According to PBEsol, Zr2PbH in I4/mcm has an electron-phonon resistivity at 300 K of 52.4 μΩ cm.
At the PBEsol level, Th4GeAs3 in Pm-3m shows a net magnetization of 0.00 μB per atom.
According to r²SCAN+rVV10, rhombohedral Sr₂NaIO₆ in R3̄ has a formation energy of -2.06 eV atom⁻¹.
According to HSE06, rhombohedral PbGeO₃ in R3̄ has a calculated minimum direct energy gap of 4.34 eV.